Simulation summary

## Cr3GaTiSe8 in #160, neutral selenium self-interstitial (Se(i)), periodic cell with 26 atoms
vdW-DF2 results
calculated energy gap between occupied and unoccupied states: 0.000 eV

## In2GaBAs4 in #25, nitrogen at the arsenic position (N(As)) (next to 2 B), on 1 of 16 sublattice sites
DFT-PBEsol results
calculated energy gap between occupied and unoccupied states: 0.000 eV